DFT results

DFT-LDA run on SrCaAu2As2 (Imm2) (remark: doubtful: it includes the strain energy of another functional's geometry) finished: mixing energy relative to SrAuAs and CaAuAs in the P63/mmc structure = 8.948 meV/atom